DFT results

GFN1-xTB (tight binding) run on CuPt-ordered InP0.5As0.5, +3% biaxial strain in (0001), no Poisson relaxation finished: strain energy = 19.53 meV/atom, ⟨σ_∥⟩ (tension positive) = 3.582 GPa